Calculated properties

* Pt2GeSi, slab model of the (010) surface, ca. 12 Å thick, in the ordered crystal's own setting, outermost Ge sites occupied by Sn: GGA-PBEsol density of states N(E) averaged over approximately EF ± 0.2 eV 0.414 states/eV per atom
* Ca-Ag compound CaAg (Cmcm), (001)-oriented surface, thickness t = 4.7 Å: r2SCAN+rVV10 (remark: doubtful) density of states N(E) averaged over approximately EF ± 0.2 eV 0.340 states/eV per atom